formula	case	method	remark	Ni 2p3/2 chemical shift referenced to the substrate's own Ni 2p3/2 line [eV]
clean NiSi(010) (Pnma setting, b the shortest axis)	surface Ni atom (bonded to H and 4 Si, and to B of the adsorbate; 0.3 Å above the adsorbate-free surface's top heavy atom; one of 2 alike) beside intact adsorbed B2H6, θ = 0.89 nm⁻²	RPBE ΔSCF on r2SCAN+rVV10 geometries	its lab check passed, but had no case like this; the thin slab distorts; the surface is metastable, as it has a lower form; at best metastable, as a reacted form is lower; a bond of the surface opens	-0.71